Simulation summary

PBE0-D3(BJ) predicts that the gas-phase reaction ScF2 → ScF + F has an interatomic distance from scandium to the fluorine atom of the leaving ligand in the reactant of 1.822 Å, a total Mayer-Wiberg bond order to the leaving ligand of 0.84, a reciprocal of the compliance constant of the bond that breaks of 365 N/m, a net charge on the dissociating ligand in the undissociated reactant from Bader analysis of -0.74 e and a D$_{e}$ to unrelaxed fragments of 628 kJ mol⁻¹.